Computed values

r2SCAN run on GaO [Pbca] finished: magnetization M = 0.00 μB per atom
r2SCAN run on half-Heusler zirconium nickel tin [F-43m, cubic], neutral Ni monovacancy (VNi), Ni-rich finished: E_f = 2.07 eV
HSE06 run on InVO4 (indium vanadate) [Cmcm, orthorhombic] finished: calculated smallest direct band-gap energy E_g,dir = 4.71 eV
r2SCAN+rVV10 run on HgZn2GaAsSe3 [Pmm2, orthorhombic] finished: B_0 = 65 GPa